Calculated properties

Within PBEsol, the (11-20) surface of AuCu3 (space group R-3m) (8.1 Å film) is found to have a work function of 4.77 eV.